Simulation summary

According to TM, Fr2K4I4BrCl (Cm) has an energy of mixing from FrK2I2Br and FrK2I2Cl in the Cm structure of 0.989 meV/atom.